Calculated properties

1. TiS2I2, V substituting for Ti in a sheet, 1 in 8: r2SCAN electron affinity χ 5.05 eV
2. C$_2$N$_2$H$_5$Cl (space group Cmc2$_1$, No. 36), ultrathin sheet, number of layers: 2: HSE06+D3 (remark: doubtful) electron affinity χ 2.63 eV
3. SiC, P substituting for Si in a sheet, 6.25% P: LDA electron affinity χ 3.21 eV
4. SnTe (space group Pnma), sheet, 1 layer: HSE06 electron affinity χ 3.20 eV [observed: SnTe (cubic, Fm-3m): electron affinity = 4.5 eV (298 K)]
5. (11$\bar{2}$0)-oriented TlCdSbBr$_6$ surface (space group P312, No. 149), 3.6 Å thin film: HSE06 electron affinity χ 4.00 eV
6. MgPb3SnS5 (space group R3m), (11-20) surface, 8.1 Å film: SCAN (remark: doubtful: the cells may differ in a second way, such as a distortion that only some of them made, so their differences needn't come from the stated change) electron affinity χ 3.13 eV
7. MgZnS2 (space group I-42d), (110) surface, 9.8 Å film: PBEsol+D3(BJ) electron affinity χ 3.39 eV
8. SnBiSbTe4 (space group P2/m), sheet, 2 layers: HSE06 electron affinity χ 4.22 eV
9. CaMgF$_4$, (001)-oriented slab, ~8 Å thick, indexed on the ordered crystal's axes: HSEsol electron affinity χ 1.05 eV
10. MgLa2O4 (space group Cmce), (110) surface, 7.5 Å film: PBEsol electron affinity χ 1.53 eV
11. SrSn2Te3 (space group Pmc21), (110) surface, 8.0 Å film: r2SCAN electron affinity χ 3.37 eV
12. (110)-oriented NaBH$_3$ surface (space group P$\bar{1}$, No. 2), 11.2 Å thin film: LDA electron affinity χ 1.09 eV
13. (001)-oriented TlAt surface (space group Fm$\bar{3}$m, No. 225), 7.0 Å thin film: PBEsol+SOC electron affinity χ 3.30 eV
14. Pt3S2Te2Se2, sheet: LDA electron affinity χ 4.63 eV
15. InP, (100)-oriented slab, ~14 Å thick: r2SCAN electron affinity χ 4.00 eV
16. (010)-oriented K$_2$HgCl$_4$ surface (space group C2/m, No. 12), 10.4 Å thin film: WC electron affinity χ 4.38 eV
17. (11$\bar{2}$0)-oriented TlPtAsO$_6$ surface (space group P312, No. 149), 10.2 Å thin film: HSE12s electron affinity χ 6.43 eV
18. W$_2$S$_3$Te, selenium at the sulfur position (site 2 of 3) in a sheet, 8.33% Se-doped: HISS (remark: doubtful) electron affinity χ 4.22 eV
19. InAl$_2$NAs$_2$, (11$\bar{2}$0)-oriented slab, ~8 Å thick, indexed on the ordered crystal's axes, outermost As replaced by P: PBEsol+D3(BJ)-ATM+SOC electron affinity χ 4.54 eV
20. (110)-oriented CuSbTe surface (space group Pnma, No. 62), 8.2 Å thin film: HSE06 electron affinity χ 4.20 eV
21. (010)-oriented RuSbAs surface (space group P2$_1$/c, No. 14), 12.8 Å thin film: HSE06 electron affinity χ 4.63 eV
22. (110)-oriented Mg$_2$Sc$_2$MnS$_6$ surface (space group C2/m, No. 12), 15.7 Å thin film: HSE06 electron affinity χ 3.61 eV
23. SnPS$_3$ (space group R$\bar{3}$, No. 148), ultrathin sheet, number of layers: 2: rev-vdW-DF2 electron affinity χ 4.30 eV
24. CaBi$_2$S$_4$, ultrathin sheet: HISS electron affinity χ 4.77 eV
25. (110)-oriented Ni$_2$Ge$_3$O$_8$ surface (space group C2/m, No. 12), 4.9 Å thin film: PBEsol electron affinity χ 5.66 eV
26. Sc2Zn2O5 (space group P-3m1), (10-10) surface, 11.0 Å film: HISS electron affinity χ 2.76 eV
27. GeSbSe (space group C2/m, No. 12), ultrathin sheet, number of layers: 2: r2SCAN+D3(BJ) electron affinity χ 4.32 eV
28. (010)-oriented AgZnGaSe$_3$ surface (space group Cm, No. 8), 4.0 Å thin film: N12-SX (remark: doubtful: this k-mesh is coarse for a metal) electron affinity χ 3.09 eV
29. ScGeTaO6 (space group P42nm), (100) surface, 9.3 Å film: LDA electron affinity χ 5.66 eV
30. MgPb2SSe2 (space group P3m1), (11-20) surface, 4.1 Å film: SCAN+rVV10 electron affinity χ 2.97 eV
31. (100)-oriented Bi$_2$SSe$_2$ surface (space group Pnma, No. 62), 11.5 Å thin film: HSE06 electron affinity χ 4.16 eV
32. CdI$_2$ (space group P$\bar{3}$m1, No. 164), ultrathin sheet, number of layers: 4: rVV10 electron affinity χ 4.37 eV